Simulation summary

1. Y3CuAg2Mg3 [P-62m]: PET-MAD-S 1.6 (machine-learned potential) K0 55 GPa
2. LiAgIn2Sn2Se8 [Imm2]: PET-OMAD-S (machine-learned potential) K0 51 GPa
3. MoCu2 [I4/mmm, no. 139]: hybrid DFT (HSE06) K0 181 GPa
4. CsKS [Pnma]: DFT (PBEsol) K0 20 GPa
5. Ta4InC2As [P-6m2, no. 187]: PET-OMat-S (machine-learned potential) K0 180 GPa
6. Ta2CoZn [P4/mmm, no. 123]: PET-OMat-S (machine-learned potential) K0 164 GPa
7. HgPbSe [P3m1, no. 156]: DFT (r2SCAN) K0 21 GPa
8. Mg2Cd3SSe4 [Imm2, no. 44]: PET-MAD-S 1.6+D3(BJ) (machine-learned potential) K0 52 GPa
9. Na2CdSnSSe3 [Cm]: DFT (PBEsol) K0 29 GPa
10. Mg2PtAl [P63/mmc, no. 194]: DFT (r2SCAN) K0 98 GPa
11. MgSnPAs [I212121, no. 24]: PET-OMat-S (machine-learned potential) K0 49 GPa
12. TaAsP [P2/c, no. 13]: PET-MAD-S 1.6 (machine-learned potential) K0 132 GPa
13. SmSb2O4Cl [P4/mmm, no. 123]: SevenNet-l3i5 (machine-learned potential) K0 72 GPa
14. HfRhIn5 [P4/mmm, no. 123]: DFT (r2SCAN) K0 94 GPa
15. KTaO3 [R-3]: DFT (r2SCAN) K0 84 GPa [measured: KTaO3 (cubic perovskite, Pm-3m): bulk modulus 235 GPa (adiabatic)]
16. TiZn7 [Fm-3m]: PET-OMAD-S (machine-learned potential) K0 89 GPa
17. TiPd2O6 [P-31m, no. 162], with the lattice vectors of ZrPd2O6: MACE-MPA-0+D3(BJ) (machine-learned potential) K0 135 GPa
18. NaMg5 [P6/mmm, no. 191]: DFT (PBEsol) K0 26 GPa
19. LiMgPdPb [F-43m, no. 216]: DFT (PBEsol) K0 69 GPa
20. Y2Se3 [P-3m1]: DFT (PBEsol) K0 61 GPa
21. SnO2 [I-42d, no. 122]: MACE-MPA-0 (machine-learned potential) K0 22 GPa [measured: SnO2 (rutile, P42/mnm): bulk modulus 211.73 GPa (298 K, isothermal, Hill average from single-crystal constants, ultrasonic pulse)]
22. SrCd4Ge3 [P4/mmm, no. 123]: MACE-MPA-0 (machine-learned potential) K0 44 GPa
23. In2CF2 [P-3m1]: DFT (PBEsol) K0 113 GPa
24. Nb2TaMo [Fm-3m, no. 225]: BLYP K0 185 GPa